First-principles data

PBEsol run on Co3RuSi4 (space group #146), Al atom occupying a Si lattice site (next to 6 Co, 1 Ru and 6 Si), 25% Al doping finished: N(E) within ~0.4 eV of E_F = 0.639 states/eV per atom, spin polarization ratio near the Fermi energy = -17.42 %, net spin magnetic moment per cell = 1.288 μB, maximum site-projected spin moment = 0.395 μB
r2SCAN run on TaW (space group #40) finished: N(E) within ~0.4 eV of E_F = 0.822 states/eV per atom
PBEsol run on Al5CuMo2 (space group #123) finished: N(E) within ~0.4 eV of E_F = 0.196 states/eV per atom
optB86b-vdW run on Ni11Ge2Te4 (space group #99) finished: N(E) within ~0.4 eV of E_F = 0.644 states/eV per atom
PBEsol run on WTaO4 (space group #65), Br atom occupying an O lattice site (next to 2 Ta and 1 W), 6.25% Br doping (remark: doubtful: a reported test of magnetic order or of stability may not show what is said of it) finished: N(E) within ~0.4 eV of E_F = 0.498 states/eV per atom
r2SCAN run on Ga2Pt3La (space group #191), Al atom occupying a Ga lattice site, 8.33% Al doping (remark: doubtful) finished: N(E) within ~0.4 eV of E_F = 0.364 states/eV per atom
PBEsol run on C49 HfSi2 (space group Cmcm), neutral Si vacancy (next to 6 Hf and 2 Si), 30-atom cell finished: N(E) within ~0.4 eV of E_F = 0.240 states/eV per atom
LDA run on Ga8CoY2 (space group #65), Al atom occupying a Ga lattice site (site 3 of 3), 1 out of 24 finished: N(E) within ~0.4 eV of E_F = 0.323 states/eV per atom
PBEsol run on β-AlLi (space group #227) finished: N(E) within ~0.4 eV of E_F = 0.183 states/eV per atom
WC run on C15 Rh2Ca, neutral Rh vacancy, 24-site supercell finished: N(E) within ~0.4 eV of E_F = 0.947 states/eV per atom
MS2 run on TiMoS2Se2 (space group P-6m2), neutral O interstitial, 24-atom cell (remark: doubtful: the average over energy may be far from the value at the Fermi level itself, and can even change the other way) finished: N(E) within ~0.4 eV of E_F = 0.218 states/eV per atom
r2SCAN+rVV10 run on ReMo3Te8 (space group #25), neutral Mo vacancy (site 3 of 3), 24-site supercell finished: N(E) within ~0.4 eV of E_F = 0.437 states/eV per atom
r2SCAN+rVV10 run on Ni2Hf3Si3 (space group #63) finished: N(E) within ~0.4 eV of E_F = 0.442 states/eV per atom
PBE run on NiCo2Si6 (space group #139) finished: N(E) within ~0.4 eV of E_F = 0.250 states/eV per atom
r2SCAN run on Ge5C (space group P-62m), As substituting for C, 25% As (remark: doubtful) finished: N(E) within ~0.4 eV of E_F = 0.167 states/eV per atom
PBEsol run on CuAu3 (space group #123) finished: N(E) within ~0.4 eV of E_F = 0.286 states/eV per atom
TPSS run on GeSi2C2Sn (space group P3m1), N substituting for C (next to 1 Si), 25% N (remark: doubtful) finished: N(E) within ~0.4 eV of E_F = 0.142 states/eV per atom
r2SCAN+SOC run on Ta3Nb4VC8 (space group Cm) finished: N(E) within ~0.4 eV of E_F = 0.697 states/eV per atom
PBE run on BiSn (space group #44), neutral Sn vacancy, 32-atom supercell at +2.4% (100) epitaxial strain finished: N(E) within ~0.4 eV of E_F = 0.534 states/eV per atom
PBE run on PbSiGe2 (space group #115) finished: N(E) within ~0.4 eV of E_F = 0.097 states/eV per atom
rev-vdW-DF2 run on PtTiSe4 (space group #164) finished: N(E) within ~0.4 eV of E_F = 0.312 states/eV per atom
PBEsol run on Ta2Nb3TiC6 (space group Pm) finished: N(E) within ~0.4 eV of E_F = 0.335 states/eV per atom
r2SCAN run on AlB2-type ZrB2, neutral Zr vacancy, 24-site supercell finished: N(E) within ~0.4 eV of E_F = 0.175 states/eV per atom
vdW-DF-C09 run on Sb2AsS2 (space group #12), neutral S antisite on the As site, 30-site supercell finished: N(E) within ~0.4 eV of E_F = 0.118 states/eV per atom
rVV10 run on RuCuAl4 (space group R-3m), neutral Cu-on-Ru antisite, 24-atom cell finished: N(E) within ~0.4 eV of E_F = 0.395 states/eV per atom
LDA run on α′-InAg3, Cd atom occupying an In lattice site, 1 out of 8 finished: N(E) within ~0.4 eV of E_F = 0.298 states/eV per atom
LDA run on Ti2CN (space group #166), neutral C antisite on the N site, 28-site supercell finished: N(E) within ~0.4 eV of E_F = 0.288 states/eV per atom
PBE run on AgNi (space group #123) (remark: doubtful) finished: N(E) within ~0.4 eV of E_F = 1.119 states/eV per atom, spin polarization ratio near the Fermi energy = -45.47 %
PBEsol run on Bi2RuSr (space group #12), neutral Bi vacancy (8-fold site), 32-site supercell (remark: doubtful) finished: N(E) within ~0.4 eV of E_F = 0.473 states/eV per atom
PBE run on Zr2CN (space group #166), Mo atom occupying a Zr lattice site, 1 out of 14 finished: N(E) within ~0.4 eV of E_F = 0.247 states/eV per atom
PBEsol run on Ti3ScN4 (space group #65), C atom occupying a N lattice site (next to 1 Sc and 5 Ti), 25% C doping finished: N(E) within ~0.4 eV of E_F = 0.309 states/eV per atom
PBE+D3(BJ) run on Sn2Ge3 (space group #8), Sb atom occupying a Ge lattice site (site 5 of 6), 16.7% Sb doping (remark: doubtful) finished: N(E) within ~0.4 eV of E_F = 0.287 states/eV per atom